Simulation summary

Calculations on K<sub>2</sub>P<sub>2</sub>TeO<sub>8</sub> in P4bm (gap: G0W0) with the Bethe-Salpeter equation (on r²SCAN's bands) yield an E<sub>b</sub>^BSE (lowest singlet exciton) of 1.665 eV, a first bright exciton energy above S<sub>1</sub> of 364 meV, an offset above S<sub>1</sub> of the lowest singlet exciton that is not optically dark of 364 meV and an exciton singlet–triplet splitting of 503.8 meV.
Calculations on Mg3Be2N3F in P21/m with HSE yield an average volume per atom of 8.9 Å³/atom.
With r²SCAN, we obtain for Zr<sub>3</sub>C<sub>2</sub>O<sub>2</sub> in R-3m a bulk elastic modulus of 224 GPa.
Calculations on BaCdSnP<sub>2</sub> (barium cadmium tin phosphide) in R-3m (temperature: 600, bands: hse06, carriers: holes, doping: 19) with AMSET without the carriers' screening of phonons (r²SCAN's bands fitted to HSE06's, with spin-orbit coupling) yield an AMSET-predicted Seebeck coefficient α at n<sub>h</sub> = 10¹⁹ cm⁻³ and T = 600 K of 394 μV K⁻¹, a (S²σ)_max for hole doping (AMSET, T = 600 K) of 15.5 μW/(cm K²), an AMSET best-axis power factor S²σ at optimal hole doping at 600 K of 21.3 μW/(cm K²), an AMSET peak σS² along the most favorable axis divided by σS² along the least favorable axis at equal p-type doping and 600 K of 4.9 and a figure of merit zT at 600 K and optimal hole doping, using an assumed value of κ<sub>l</sub> of 0.68.
With G0W0 from r²SCAN, we obtain for Al<sub>4</sub>Si<sub>2</sub>C<sub>5</sub> in R-3m a calculated minimum direct band gap (G0W0+SOC) of 2.78 eV and a calculated E<sub>g</sub>,dir − E<sub>g</sub> (G0W0+SOC) of 0.69 eV.
Calculations on the Ti-Co-Cu compound Ti<sub>2</sub>CoCu in Fm-3m (transition: Curie) with r²SCAN linear response, Monte Carlo yield a T<sub>C</sub> (linear response) of 454 K.
Calculations on AlMoO<sub>3</sub> (aluminum molybdenum oxide) in P-6m2 with r²SCAN+U yield an average volume per atom of 10.5 Å³/atom.
Calculations on Ga4OSe4 in R-3m with r²SCAN yield a magnetic moment of 0.00 μB/atom.